Simulation summary

When GeHfO$_8$Zr$_2$ in P-42m is calculated with DFT (PBE), the formation energy from the elements is -3.03 eV atom⁻¹.
We ran HSE06@PBE on 19H-CSi in P3m1 (uniaxial [0001] strain of +4.5%, laterally clamped) and found that its computed electronic band gap is 2.73 eV. Measurements on unstrained CSi (6H, P63mc) find a band gap of 3.0 eV (298 K).
We ran MACE-MPA-0 (machine-learned potential) on Mg2Zn3O5 in Imm2 (-0.5% biaxial strain in the (001) plane) and found that its total energy per atom referenced to zero strain is 0.217 meV per atom and its average of the two in-plane principal stresses (tension taken as positive) is -0.567 GPa.
When CoMnTe$_2$ in Pmma (-3% biaxial (001) strain at constant perpendicular cell length) is calculated with DFT (PBEsol) (remark: doubtful), the total energy per atom referenced to zero strain is 19.19 meV per atom.
When As$_2$Ga$_3$Sb in P3m1 is calculated with DFT-LDA, the formation energy from the elements is -0.24 eV atom⁻¹.
When B2 CaCd in Pm-3m is calculated with DFT (r2SCAN), the formation energy from the elements is -0.37 eV atom⁻¹.
When a two-dimensional crystal of HfS$_2$Se$_2$Sn (ε$_{biax}$ = +3% in plane) is calculated with DFT (PBE), the total energy per atom referenced to zero strain is 13.19 meV per atom and the mean in-plane stress (σ$_{xx}$ + σ$_{yy}$)/2 (negative in compression) is 1.433 N/m.
We ran LDA+U on ordered Hf$_{0.5}$Zr$_{0.5}$SiN$_2$O in P1 and found that its directionally averaged hole effective mass (harmonic mean) is 1.353 m₀.